Calculated properties

BiGaO3 (Pcca) by r2SCAN => density 7.80 g/cm³, energy above competing phases 16 meV/atom, cohesive energy 4.41 eV/atom
Ti3Ni3Zn2Ga intermetallic (Amm2) by r2SCAN => density 7.13 g/cm³, energy above competing phases 24 meV/atom, cohesive energy 4.18 eV/atom, states at Fermi level 0.42 per eV per atom
antifluorite dirubidium oxide by HSE06 => theoretical least direct gap 3.36 eV
C2H6Te2 (C2/c) by evGW0 => theoretical band gap 3.09 eV
spinel cobalt ferrite by r²SCAN+U => net magnetic moment 1.00 μB/atom; vs observed: saturation moment per atom 0.529 μB (spinel)
Sc2TeSe2 (C2/m) by r2SCAN => net magnetic moment 0.00 μB/atom
weberite calcium pyroantimonate by G0W0 with spin-orbit coupling => theoretical band gap 4.53 eV; vs observed: band gap 4.02 eV
manganese cobalt silicide Mn2Co3Si (Cmmm), (132) slab by r2SCAN => surface energy 2.34 J/m2